Calculated properties

1. clean (001) face of HfO2 in the monoclinic phase, F atom (bonded to 2 Hf of the surface) of reacted SiF4 (split into F3Si (on Hf and O) and F (on Hf)), surface coverage 0.95 nm⁻²: r²SCAN+rVV10 (remark: the surface is metastable, as it has a lower form; other products may be lower) shortest F(adsorbate)–Hf(surface) bond length 2.05 Å, longest F–Hf bond length to the surface 2.23 Å, vertical distance above the highest heavy atom of the adsorbate-free surface 0.3 Å
2. Ti(NMe2)4 adsorbed on bare Cu(100), coverage 0.99 per nm², intact: r²SCAN+rVV10 slab deformation energy 0.41 eV, adsorbate distortion energy 1.30 eV, interaction energy between the distorted adsorbate and distorted surface -3.49 eV, adsorption energy contribution from nonlocal vdW correlation -1.17 eV
3. otherwise H-terminated Si(001)-(2×1) with rebonded SB steps, reaction SbH3(g) → SbH2* + H* (dissociative adsorption) at the two atoms of the upper terrace's last dimer (bare Si and bare Si), 4.73 nm² surface cell: r²SCAN+rVV10 new Sb-Si bond length in the product 2.60 Å, new H-Si bond length in the product 1.49 Å
4. an As dangling bond (backed by one As, one Ga and one In) near the interface of Al2O3 on As-terminated In0.5Ga0.5As(001), 1.3 Å into the In0.5Ga0.5As from interface 1, the upper As-terminated (001) face of In0.5Ga0.5As against Al2O3, total charge 0, reaction: As• + NH3 → As-NH2 + H: HISS (remark: one path at one site in one model; the dangling bond's spin starts on another atom; the released atom ends up bonded, not free; an end point may not be fully relaxed; may include a change elsewhere in the stack; more than one step, with one saddle converged; the path dips below its end; not checked against measurements) barrier height for the reverse reaction 0.60 eV
5. N-adsorbed NiSi(010) (10.6 atoms/nm² on the bare surface, Pnma setting with b shortest), 1.13 nm² surface cell: RPBE//r²SCAN+rVV10 (remark: a rebuilt layer, which a real surface needn't reach; the starting surface has a lower form) φ 4.45 eV, ΔWF vs. unmodified surface -0.10 eV
6. single interstitial Ni atom in a-As2Se3, mean of per-cell minimum-energy sites: HSE06 on r²SCAN geometries (remark: not checked against measurements; a learned potential made the glass; the guest binds to a flaw of the glass in some cells; this method may prefer other sites) (+2/+1) thermodynamic transition level above the valence band edge 0.19 eV
7. Ir(acac)3* + O* → Ir(acac)2* + CH3C(O)2CHC(CH3)O* on Ir(100), acac: acetylacetonate: rev-vdW-DF2 (remark: this method puts whole depositions too far uphill) energy change of the surface reaction, each species adsorbed on its own -1.99 eV
8. hafnon (HfSiO4), Ag_Si defect, atoms exchanged with reservoirs of the pure elements: hybrid DFT (HSE06) (remark: not checked against measurements) ΔHf (EF = E_VBM + Eg/2) 11.20 eV, favored charge state for the Fermi level at the gap center -2 e, defect formation energy at the valence band maximum (q = +1) 11.95 eV, defect formation energy at the valence band maximum (q = -1) 15.39 eV, defect formation energy at the valence band maximum (q = -2) 18.45 eV, defect formation energy at the valence band maximum (q = -3) 22.75 eV
9. antipolar orthorhombic (Pbca) ZrO2 with Lu on 6.25% of the cation sites and compensating vacancies on 1.56% of the O sites, clamped to the polar phase's (111) plane at -2% biaxial strain, in its own lowest orientation, one quasi-random Zr30Lu2O63 cell: r²SCAN+rVV10 (remark: not checked against measurements) theoretical Eg (counting any defect levels) 3.6 eV
10. β-Si3N4(0001) slab terminated by 6.0 NH2 and 6.0 NH per square nanometer of surface, surface N atom (bonded to H and Si, and to Si of the adsorbate; donating an H bond to N; level with the adsorbate-free surface's top heavy atom) beside the adsorbed product of the step N-SiCl3* + N2H4 → N-SiCl2(NHNH2)* + HCl (earlier: SiCl4 binds at N-H and loses Cl as HCl), surface coverage 0.67 nm⁻²: r²SCAN+rVV10 (remark: the product may have lower forms) d(N–H) 1.03 Å, d(N–Si) 1.74 Å, surface–adsorbate N–Si bond length 1.67 Å, H···N distance as donor D in D–H···N 1.87 Å
11. Ge4Se3S in P-1, no. 2, Ar_i defect, alloy with ordered site occupancies: hybrid DFT (HSE06) (remark: this charge state isn't settled) r_min(Ar–Ge), charge state q = -2 2.88 Å
12. unsupported (110) nanosheet of 12 cation layers taken from cubic rock-salt GaN (Fm-3m), bare surfaces: PBEsol on r²SCAN+rVV10 geometries (remark: not checked against measurements; the film's outer layers changed phase; it may have no barrier to the lower form; only metastable) surface excess energy per unit area relative to the parent crystal, averaged over both sides 1.361 J m-2
13. the reactant complex of the gas-phase protolysis Mo(OH)2Cl3 + H2O → Mo(OH)3Cl2 + HCl, doublet: ωB97X-D3(BJ) d(H–Cl) for the bond formed by the reaction 2.66 Å, bond order (Mayer) of the H–Cl bond formed on going from reactants to products 0.04
14. Hf0.75Zr0.25O2 (polar orthorhombic Pca2₁) doped with Ba on 6.25% of the cation sublattice and charge-balanced by vacancies on 3.12% of O sites, cell and ions relaxed to zero stress, single Hf23Zr7Ba2O62 SQS cell, single-domain state, 1 along the long axis, 3 along P measured from the fluorite phase: DFT (LDA) (remark: not checked against measurements) piezoelectric strain constant d33 -3.6 pm/V, piezoelectric strain constant d31 -0.6 pm/V, piezoelectric strain constant d32 -4.0 pm/V, piezoelectric strain constant d15 -2.3 pm/V, piezoelectric strain constant d24 5.8 pm/V, thin-film piezoelectric coefficient d33,f along c, substrate-clamped -5.09 pm/V
15. S on Si's site near the interface of SiO2 on Si(001), 4.0 Å into the Si from interface 1: hybrid DFT (HSE06) (remark: one site in one model; this method missed its lab check) defect level (+2/+1) above EV of silicon 0.16 eV, defect level (+1/0) above EV of silicon 0.90 eV
16. amorphous In-Ga-Zn-O (In:Ga:Zn = 3:2:1), O atom (bonded to 3 In and 1 Zn; 3.91 Å from the defect) at an O vacancy holding two H (charge +2; as one H on metal and a hydroxyl; the missing O was bonded to 1 In, 1 Ga and 1 Zn; nearest metals Zn at 1.9 Å, Ga at 1.9 Å, In at 2.3 Å, Ga at 3.3 Å and In at 3.7 Å): DFT (r2SCAN) (remark: not checked against measurements; a learned potential made the glass; without the cell's charged background, about 0.2 eV higher per unit of positive charge; with the core hole its sign may differ) O 1s binding energy shift without final-state effects, relative to the O average in the defect-free film -0.07 eV, O 1s binding energy shift without final-state effects, relative to the same atom in the absence of the defect 0.12 eV
17. amorphous MgSiO3, reaction Mg-O + NH3 → Mg-NH2 + H-O of one molecule with one Mg-O bond, at one 2.09 Å bond picked as typical, with the attacked Mg bonded to 5 O, and the leaving O to 1 Si and 3 Mg at angles of 91°, 95° and 104° to the bond: PBE0-D3(BJ) on r²SCAN+rVV10 geometries (remark: the same calculation in r2SCAN+rVV10 missed its lab check on reaction energies; a learned potential made the glass; other bonds change too; the search is unsure in glasses with a metal) energy change on reaction, starting from the free gas and the gas-free glass (negative when favoured) 2.15 eV
18. slab model of the orthorhombic Pca21 ZrO2 (011) surface (free-standing, 12 cation layers), P ∥ c, OH⁻(ads) on the P+ face and H⁺(ads) on the P− face, 1 of each per 38 Å² cell: one-shot HSE06 on r²SCAN+rVV10 orbitals and geometries (remark: not checked against measurements; the bare film is only metastable) E_ads per charge pair put on the faces of the bare film by taking up H2O (negative if favourable) -3.416 eV
19. thermal ALD of ZrAl3 on the Al-terminated (110) surface of D023-structured ZrAl3, ZrI4 then Al(CH3)3, doses: 10 Pa for 2 s then 100 Pa for 10 s, with 5 s purges: a mean-field microkinetic model on RPBE//rev-vdW-DF2 (worse than guessing on published processes) (remark: this model missed its lab check; saturation is unsure, as dense layers rebuild the surface; the cycles deposit an excess of the co-reactant's metal, with solid C favoured; the co-reactant alone keeps depositing its own metal; not yet steady) net growth per cycle (GPC) of Al at 400 °C 1.8 atoms/nm², net growth per cycle (GPC) of Zr at 400 °C 0.00 atoms/nm²
20. near-interfacial oxygen vacancy in the HfSiO4/Si(001) system, d = 0.7 Å into a-HfSiO4 from the lower Si(001) interface (interface 2), site bonded to 2×Hf + 1×Si: DFT (r2SCAN) (remark: one site in one model; shallow levels aren't counted) q for all EF within the Si band gap 0.00 e
21. alpha-quartz SiO2 in P3221, F on O's site next to Ge on Si's site, in its lowest form at each charge: hybrid DFT (HSE06) (remark: the supercell may bias an open shell's anisotropy; not checked against measurements) lowest eigenvalue of the elastic dipole tensor in charge state 0 (positive for lattice expansion) 2.3 eV, middle principal value of the elastic dipole tensor Pij at q = 0 (positive = expands the crystal) 4.1 eV, highest principal component of the elastic dipole tensor, P_max (charge state 0, positive for expansion of the host) 7.0 eV
22. monoclinic Ga2O3, Sn_Ga-Be_Ga pair, charge +1, spin 1/2, on the Ga site with 4 O at a mean 1.84 Å and the Ga site with 6 O at a mean 2.00 Å, about Cs symmetry, nucleus: Ga with 4 O at 1.83 to 1.88 Å, 4.39 Å from the atom with the most spin: hybrid DFT (HSE06) (remark: the isotropic part lacks core polarization) ⁶⁹Ga isotropic hyperfine coupling -2.49 MHz, anisotropic part (A∥ − a_iso)/2 of the ⁶⁹Ga hyperfine interaction 0.20 MHz
23. indium gallium zinc oxide InGaZnO4 in P2/m, no. 10, Rh_Ga defect, Ga and Zn ordered in rows, charge -1, spin 1/2, about Cs symmetry, nucleus: O with 1 Ga at 1.81 Å, 2 Zn at 1.95 to 2.19 Å and 1 Rh at 2.09 Å, 2.09 Å from the atom with the most spin, mean of 2 alike: DD-PBE0 on HSE06 geometries ¹⁷O A_iso -1.43 MHz, ¹⁷O anisotropic HFCC A_aniso (A∥ = A_iso + 2A_aniso) -5.16 MHz, eQV_zz/h at the ¹⁷O nucleus 4.11 MHz, spin density integrated over the atom's Voronoi cell 0.028 electrons
24. amorphous In-Ga-Zn-O (In:Ga:Zn = 2:3:1), O atom (bonded to 1 In and 2 Ga; 3.48 Å from the defect) at interstitial H (charge -1; as a hydroxyl; nearest metals Ga at 2.3 Å, Zn at 2.5 Å, In at 2.6 Å, Ga at 3.1 Å and In at 3.1 Å): DFT (r2SCAN) (remark: such values missed their lab check; a learned potential made the glass; metals trap two of the electrons, and in HSE06 such forms are almost never as stable as charge +1; includes a lasting rearrangement of the glass) ¹⁷O C_Q 5.14 MHz, ηQ 0.32
25. gaseous WF2, name: tungsten difluoride: binary-encounter-Bethe (BEB) theory on G0W0 levels//ωB97X-D3(BJ) (remark: not checked against measurements; a ground state's spin is unsure) 8 eV total electron ionisation (EI) cross-section 0.00628 Å², 10 eV total electron ionisation (EI) cross-section 0.358 Å², 12 eV total electron ionisation (EI) cross-section 1.02 Å², 15 eV total electron ionisation (EI) cross-section 1.88 Å², 20 eV total electron ionisation (EI) cross-section 3.34 Å², 30 eV total electron ionisation (EI) cross-section 5.47 Å²
26. Ru substituting for Mo at the (114)[1-10] symmetric tilt grain boundary in C11b MoSi2, substituting on the most compressed Mo site, one solute atom per 0.81 nm²: DFT (r2SCAN) (remark: not checked against measurements) E_seg vs. substitutional solute in bulk MoSi2 (E_seg < 0: segregation favored) -0.18 eV
27. amorphous In-Ga-Zn-O (In:Ga:Zn = 2:1:3), O atom (bonded to 3 In and 1 Ga; to 3 In without the defect; 3.01 Å from the defect) at interstitial H (charge -1; as H on metal; nearest metals Zn at 1.6 Å, In at 1.9 Å, In at 3.1 Å, In at 3.3 Å and Zn at 3.5 Å): HSE06 on r²SCAN geometries (remark: such values missed their lab check; a learned potential made the glass; usually not the lowest form at this charge) ¹⁷O C_Q -2.08 MHz
28. the reaction RuF5* → RuF4* + F* on Ru(0001) precovered with 11.8 F per nm², 1.02 nm² cell: harmonic transition-state theory on rev-vdW-DF2 (remark: this method missed its lab check on clean surfaces' barriers; the barrier may be too high, as the path starts above the reactants' lowest state; may be too fast, as any rise to the separated fragments isn't counted) log10(sr) at 300 °C, with sr the reactive sticking coefficient without blocking by the layer -11.6
29. zinc-blende GaP in F-43m, Si on Ga's site next to a vacancy of Ga, charge -1, spin 1/2, about C1 symmetry, nucleus: P with 3 Ga at 2.32 to 2.34 Å, 3.6 Å from the atom with the most spin: DD-PBE0 on HSE06 geometries (remark: the isotropic part lacks core polarization) isotropic component of the phosphorus-31 hyperfine tensor 161 MHz, axial hyperfine parameter b of phosphorus-31 (with A∥ = a + 2b) 27.4 MHz
30. single Co atom adsorbed at the B step edge (triangular microfacet) of Ag(111): transition-state theory on RPBE with r²SCAN+rVV10's prefactor (remark: the same calculation in r2SCAN+rVV10 missed its lab check on barriers) per-path rate constant for hopping along the foot of the step at 25 °C 5.1e+07 s⁻¹, per-path rate constant for hopping along the foot of the step at 100 °C 4.4e+08 s⁻¹, per-path rate constant for hopping along the foot of the step at 250 °C 5.1e+09 s⁻¹, per-path rate constant for hopping along the foot of the step at 400 °C 2e+10 s⁻¹
31. rock-salt PbSe, H_i defect, atoms exchanged with reservoirs of the pure elements: hybrid DFT (HSE06) (remark: not checked against measurements) ΔHf (EF = E_VBM + Eg/2) 0.99 eV, favored charge state for the Fermi level at the gap center 1 e, defect formation energy at the valence band maximum (q = +1) 0.64 eV, defect formation energy at the valence band maximum (q = -1) 1.97 eV
32. interstitial H defect in the near-interface region of an amorphous Al2O3/monolayer MoS2 stack, 0.3 Å into the monolayer MoS2 from interface 2, bonded to 1 O at charge +1, bonded to 1 S at charge -1, Fermi level at the VBM of monolayer MoS2, against H2 molecules: r²SCAN+rVV10 (remark: one site in one model; not checked against measurements) formation energy (q = 0) 1.37 eV, formation energy (q = -1) 3.00 eV